Compound	Space group	Case	Functional	Result
anatase TiO2	I41/amd	+1% biaxial strain in the (001) plane	PET-OMat-S (machine-learned potential)	energy relative to the unstrained structure 2.123 meV atom⁻¹; average in-plane stress (tensile positive) 2.876 GPa
TiSb2	I4/mcm	+0.5% biaxial strain in the (001) plane	vdW-DF2	energy relative to the unstrained structure 0.649 meV atom⁻¹; average in-plane stress (tensile positive) 0.577 GPa
LiNO₃	R3̄c	(0001)-plane biaxial strain: +0.8%	PBE+D4	energy relative to the unstrained structure 0.454 meV atom⁻¹; average in-plane stress (tensile positive) 0.905 GPa
Zn₂SrSb₂	P3̄m1	(0001)-plane biaxial strain: +1.5%	GGA-PBE	energy relative to the unstrained structure 3.357 meV atom⁻¹; average in-plane stress (tensile positive) 1.293 GPa
NaSbF₆	Fm3̄m	+3% [111] uniaxial strain, lateral dimensions fixed	r²SCAN	energy relative to the unstrained structure 0.651 meV atom⁻¹; stress along the uniaxial loading direction (positive for tension) 0.939 GPa
ZnO	-	(0001)-plane biaxial strain: -0.75%	PET-MAD-S 1.6 (machine-learned potential)	energy relative to the unstrained structure 0.932 meV atom⁻¹; average in-plane stress (tensile positive) -1.697 GPa
ordered Mg₀.₅Zn₀.₅O	P4̄m2	biaxially strained by +2% in the (100) plane, cell otherwise fixed	rigid-ion Morse (force field)	energy relative to the unstrained structure 8.640 meV atom⁻¹; average in-plane stress (tensile positive) 5.578 GPa
B₂NAs	P4̄m2	[110] axis strained uniaxially by -1.5%	GFN1-xTB (tight binding)	energy relative to the unstrained structure 2.240 meV atom⁻¹; stress along the uniaxial loading direction (positive for tension) -4.966 GPa
anti-La2O3-type Mg₃Sb₂	-	(0001)-plane biaxial strain: -1.5%	SevenNet-l3i5+D3(BJ) (machine-learned potential)	energy relative to the unstrained structure 3.171 meV atom⁻¹; average in-plane stress (tensile positive) -1.375 GPa
GaBAs₂	R3m	biaxially strained by -2.25% in the (0001) plane, cell otherwise fixed	revPBE	energy relative to the unstrained structure 12.23 meV atom⁻¹; average in-plane stress (tensile positive) -4.722 GPa
antifluorite Rb₂Se	Fm3̄m	(001)-plane biaxial strain: -0.75%	SevenNet-0 (machine-learned potential)	energy relative to the unstrained structure 0.406 meV atom⁻¹; average in-plane stress (tensile positive) -0.195 GPa
NaCl	-	biaxially strained by +1.5% in the (001) plane, cell otherwise fixed	optB88-vdW	energy relative to the unstrained structure 1.180 meV atom⁻¹; average in-plane stress (tensile positive) 0.992 GPa